{"compound": "Mn4N", "space_group": "Pm-3m", "system": "(111) biaxial strain, ε = -1.2%", "method": "PBE", "remark": "doubtful", "total density of states (TDOS) at E_F [states/eV per atom]": 0.996, "spin polarisation of the electronic states near the Fermi level [%]": 63.34, "highest spin moment of any atom [μB]": 3.050, "experimental value": "unstrained Mn4N (Pm-3m): ordered moment 0.9 μB (for Mn, face-centre site)"}
{"compound": "Sn2Hf3Ge5", "space_group": "R3m", "method": "PBEsol", "total density of states (TDOS) at E_F [states/eV per atom]": 0.107}